Simulation summary

* CuNiZn₂Ge in P2/m: r²SCAN-L (remark: doubtful: it includes the strain energy of another functional's geometry) E_form -0.10 eV per atom
* calcite-type iron borate, Zn_{Fe} defect, 1-in-8 replacement: DFT (r2SCAN) a-axis length 4.620 Å, lattice parameter c 14.50 Å, doped-site bond distance d_avg, averaged over the 6 nearest neighbours 2.093 Å, lattice volume change on a per-atom basis -0.040 %
* SrMg₂Zn₂In₂ in R3̄m, neutral V_{Zn} defect, periodic cell with 49 atoms: TASK average DOS within approximately ±0.4 eV of the Fermi level 0.242 states/eV per atom
* CoRh₇Al₈ in Cmmm, middle dopant–dopant configuration: HISS average DOS within approximately ±0.4 eV of the Fermi level 0.183 states/eV per atom
* niobium monoxide (NbO) in Pm3̄m, H_{O} defect, 1-in-12 replacement: PBEsol+DMFT long-time d-shell moment in the paramagnet (maximum over sites) 0.087 μ_B, largest instantaneous d-electron local moment 1.638 μ_B
* MgCdZn2O4 in I-4, N substituting for O, 1 in 16: HISS calculated largest spacing between adjacent energy levels near the Fermi level 2.630 eV, calculated energy gap between occupied and unoccupied states 2.630 eV, net μ_spin per cell 1 μ_B, maximum spin magnetic moment on a single atom 0.658 μ_B
* WMo₂S₆, Cr_{W} defect in a sheet, 1-in-4 replacement: GAM VBM depth below vacuum 5.81 eV
* CrCuAl in P4/nmm, neutral V_{Cu} defect, relative to the pure elements, supercell of 24 atoms: r²SCAN+rVV10 formation energy 0.97 eV
* HfSeTe in P3̄m1, 2D form, 1L: r²SCAN+D3(BJ) mean nearest-neighbour distance 2.738 Å, distance between the outermost atomic planes 3.280 Å, a-axis length 3.867 Å
* WTi₂O₆ in P3̄1m: PET-OMat-S (machine-learned potential) stiffness matrix element C44 73.73 GPa, Poisson's ratio νH in the Hill approximation 0.339, polycrystalline longitudinal sound velocity 7.114 km/s, speed of sound (shear waves, polycrystal) 3.515 km/s, Debye temperature from elastic constants 527.2 K
* Cs₂TeCl₄Br₂ in I4/mmm, neutral V_{Br} defect, periodic cell with 36 atoms: hybrid DFT (HSE06) mean outward NN displacement Δr around the defect -0.265 Å, maximum change in position of a host atom 0.265 Å
* BaNd2CoO5 in Immm, (100) surface, 3.7 Å film: DFT (PBEsol) surface energy σ 0.92 J/m2
* La₂CuAl₆Si₄ in R3̄m, (101̄1) surface, film 3.6 angstroms in thickness: DFT (PBEsol) average DOS within approximately ±0.2 eV of the Fermi level 0.579 states/eV per atom
* TiAgAl2 in P4mm: DFT (PBEsol) average DOS within approximately ±0.4 eV of the Fermi level 0.532 states/eV per atom
* TiNi₅Si in P4/mmm, Ag_{Ni} defect (12-fold site), 1-in-20 replacement: DFT (r2SCAN) ΔE_sub 1.80 eV
* Lu₄Rh₇Ge₆ in Im3̄m, neutral V_{Rh} defect (6-fold site), periodic cell with 34 atoms: DFT (r2SCAN) average DOS within approximately ±0.4 eV of the Fermi level 0.461 states/eV per atom